First-principles data

| Crystal | Case | Functional | Remark | Energy of the initial state relative to the neutral site alone and HCl in the gas [eV] | Energy of the transition state relative to the neutral site alone and HCl in the gas [eV] | Energy of the final state relative to the neutral site alone and HCl in the gas [eV] |
|---|---|---|---|---|---|---|
| a regular Si-O bond near the interface of monoclinic HfO2(001) on amorphous SiO2 | 0.6 Å into the amorphous SiO2 from interface 1, total charge 0, reaction: Si-O + HCl → Si-Cl + H-O | HSE06 hybrid DFT | one path at one site in one model; the bonds that change differ from those named; an end point may not be fully relaxed; not checked against measurements | 0.15 | 2.33 | 1.51 |